Simulation summary

zirconium platinum silicide (Zr2Pt3Si4) (Cmce); DFT-PBEsol; compression modulus 199 GPa
intermetallic Au6Sn3Bi(100) surface (Cmc21), t_film = 9.3 Å; HISS; work function φ 4.3 eV
nickel germanide (NiGe2) (Fm-3m); DFT-PBEsol; electronic DOS in a window of about ±0.4 eV centered on the Fermi energy 0.379 states/eV per atom
Ga3AlP2As2 (Fmm2); hybrid DFT (HSE06); length of lattice vector a 7.866 Å; unit-cell parameter b 7.867 Å; unit-cell edge length c 11.14 Å; crystallographic density Dx 4.317 g/cc; avg. NN distance rNN 2.395 Å; avg. distance from Ga to its 4 NNs 2.411 Å
Sr4CdInSnSi (Cm); DFT-PBEsol; ΔE_mix vs. Pmm2 Sr4CdInSi2 and Pmm2 Sr4CdInSn2 6.141 meV atom⁻¹
lithium yttrium fluoride (LiYF4) (I41/a); hybrid DFT (HSE06); formation energy -3.9 eV per atom
intermetallic MgSnBi2(110) surface (I-42d), t_film = 11.9 Å; PBEsol+D3(BJ) (remark: doubtful: it includes the strain energy of another functional's geometry); surface energy per unit area 0.6 J/m²
intermetallic SrGa2Al (Pnma); HISS; electronic DOS in a window of about ±0.4 eV centered on the Fermi energy 0.229 states/eV per atom
intermetallic HgSnBi2(11-20) surface (R-3m), t_film = 8.8 Å; rev-vdW-DF2; work function φ 4.4 eV
hafnium telluride (HfTe5) (Cm), ultrathin sheet, 1-layer slab; DFT (LDA) (remark: doubtful); ionization potential 4.8 eV
Mg2CuAs2O8 (P-1); PBEsol+SOC; net magnetization 0.1 Bohr magnetons per atom
ordered Ba0.875Ca0.125 (Fm-3m), Hf substitutional on Ca, 1-in-4 replacement; PET-OMat-S (machine-learned potential); substitutional energy 2.8 eV
intermetallic Hf6RhSn2 (P-62m), neutral Hf on the Sn site, cell size N_atoms = 27; BLYP; electronic DOS in a window of about ±0.4 eV centered on the Fermi energy 0.885 states/eV per atom
Np2Ni2In (P4/mbm), (100) surface, 3.5 Å film; DFT-PBEsol (remark: not the ground state); surface energy per unit area 1.6 J/m²
Sr2TeBr2 (R-3m), ultrathin sheet, 2 monolayers; SevenNet-l3i5+D3(BJ) (machine-learned potential); energy of cleavage 0.2 J/m²
intermetallic Mg4AgIn5(110) surface (P4/mmm), t_film = 9.1 Å; r²SCAN+SOC; work function φ 4.1 eV